AuCu3-type YIn3, neutral yttrium monovacancy (VY), In-rich limit, 32-atom supercell; PBE (remark: doubtful); defect formation energy: 0.58 eV
Au2Na [Fd-3m, cubic], neutral gold monovacancy (VAu), Na-rich limit, 24-atom supercell; r²SCAN; defect formation energy: 0.42 eV
SnNbVS6 [Cm], sheet, 2 layers; rev-vdW-DF2; net spin moment: 0.10 μB/atom
ordered Si0.5Ge0.5(010) [Cm, monoclinic], 4.0 Å film with H-terminated surfaces; PBE; CBM depth below vacuum: 3.01 eV
Sc3InGa2N6 [C2/m]; MACE-MPA-0 (machine-learned potential); VRH shear modulus G: 109.9 GPa; Young's modulus (Voigt–Reuss–Hill average): 275.2 GPa; highest zone-center phonon frequency of the computed cell: 530.4 1/cm
Ga6AlIn5As3Sb9 [Cm, monoclinic]; PBE0; calculated bandgap: 1.15 eV
ordered Ge0.5Si2.5N4 [I-4, tetragonal], carbon replacing nitrogen (CN) (next to 1 Ge and 2 Si), dopant: C, 6.25%; PBEsol; calculated maximum gap around the Fermi energy: 2.183 eV; calculated occupied-unoccupied gap: 0.748 eV
1T-hafnium(IV) sulfide, 2D sheet, 2-layer stack; GLLB-SC; calculated bandgap: 2.21 eV [expt.: HfS2 (P-3m1): band gap 1.96 eV (n-type)]
WGeSi [Amm2, orthorhombic], tin replacing germanium (SnGe) (next to 1 Ge, 4 Si and 5 W), dopant: Sn, 25%; PBE; DOS within ~0.4 eV of EF: 0.220 states/eV per atom
HfSn2Se6 [C2/m, monoclinic], 2D sheet, 1-layer-thick film; HSE06@PBE; CBM depth below vacuum: 5.30 eV
diamond cubic Si [Fd-3m], neutral Si vacancy, 32-atom cell, from the pure elements; modified Tersoff (force field); defect formation energy: 3.54 eV [expt.: Si (Fd-3m): vacancy formation energy 3.95 eV (single crystal, from unified metal diffusion and crystal growth defect data)]
alpha-aluminium oxide, hydrogen replacing oxygen (HO), substitution level 1/24; r²SCAN (remark: doubtful: it includes the strain energy of another functional's geometry); ΔE_sub: 8.66 eV
NbWMo2S8 [P1, triclinic], neutral sulfur monovacancy (VS) (site 6 of 8), 24-site supercell; PBE+rVV10L; DOS within ~0.4 eV of EF: 0.247 states/eV per atom
ordered Al0.25Ga0.75BNAs [P-6m2, hexagonal]; PBE+D3(BJ); cell volume per atom: 15.6 Å³/atom
Ru2Cu3Al5(100) [C2/m, monoclinic], 6.1 Å thick; PET-MAD-S 1.6 (machine-learned potential); γ_surf: 2.30 J/m^2
ordered Sr0.5Ca0.5Br2 [R-3m, rhombohedral], neutral calcium monovacancy (VCa), 24-site supercell; PBEsol; calculated maximum gap around the Fermi energy: 3.707 eV; calculated occupied-unoccupied gap: 0.000 eV
Ge5Si2C5 [Pm, monoclinic]; r²SCAN; cell volume per atom: 13.2 Å³/atom
ordered Hf0.5Ti0.5Si3O8 [C2, monoclinic]; PBEsol (remark: doubtful); orientationally averaged effective hole mass (harmonic average): 1.857 m₀
Mg2Cd3Zn3O8 [P3m1]; PBEsol; length of lattice vector a: 3.354 Å; unit-cell edge length c: 22.04 Å
ordered Ba0.5Sr0.5TiO3 [I4mm, tetragonal]; SevenNet-0 (machine-learned potential); cell volume per atom: 13.0 Å³/atom
NaCrSSe [R3m, rhombohedral], neutral sulfur monovacancy (VS), 28-site supercell; PBE; average outward displacement of the defect's nearest neighbors: 0.164 Å; maximum displacement of a host atom from its unrelaxed position: 0.166 Å
PtTe [R-3m], (11-20) surface, 4.0 Å film; SevenNet-l3i5 (machine-learned potential); γ_surf: 0.78 J/m^2
Be6ZnCdO8 [Imm2]; HSE03; calculated bandgap: 4.35 eV
RuIr2(0001) [P-3m1, trigonal], 6.7 Å thick; PET-OMat-S (machine-learned potential); γ_surf: 2.01 J/m^2